Within harmonic transition-state theory on rev-vdW-DF2, the reaction Si3H8* + Cl* → SiH3SiH2SiH2* + HCl* on Si-terminated C49-TiSi2(021) (axes a < c < b) (remark: this method missed its lab check on barriers; an adsorbate has partly split) is found to have a log10 of the forward rate constant in s⁻¹ (200 °C, per site at unit coverages) of -8.0, a log10 of the forward rate constant in s⁻¹ (300 °C, per site at unit coverages) of -4.1 and a log10 of the forward rate constant in s⁻¹ (400 °C, per site at unit coverages) of -1.3.

Within harmonic transition-state theory on rev-vdW-DF2, chlorine abstraction from CpTiCl3* by AlI₂* to yield CpTiCl2* and AlClI₂* on the Al-terminated (110) surface of γ-TiAl (remark: this method missed its lab check on barriers; the saddle is only one stage's, and another may be higher; DFT didn't follow the whole path; further bonds break past the saddle) is found to have a log10 of the forward rate constant in s⁻¹ (200 °C, per site at unit coverages) of 10.1, a log10 of the forward rate constant in s⁻¹ (300 °C, per site at unit coverages) of 10.5, a log10 of the forward rate constant in s⁻¹ (400 °C, per site at unit coverages) of 10.8 and a log10 of the backward rate constant in s⁻¹ (300 °C, per site at unit coverages) of 3.4.